Crystal & Symmetry & Case & Method & Remark & Result \\
\hline
CaTl2Br4 & C2/m & (100) surface, 18.3 Å film & HISS & - & IP 7.11 eV \\
ordered TiPtGe0.4Si0.6 & Imm2 & neutral missing Ti atom (site 1 of 3), simulation box of 30 atoms & HSE06 & - & computed largest E_g near the Fermi energy 0.803 eV; computed occupied-unoccupied gap 0.000 eV \\
FeCoHfSi2 & I-4m2 & neutral Fe vacancy, 25-atom cell, from the pure elements & HSE06 & doubtful: it includes the strain energy of another functional's geometry & formation energy 0.21 eV \\
TiNbSi4 & F222 & (110) surface, 4.1-Å-thick slab & PBEsol & - & surface energy γ 2.17 J/m2 \\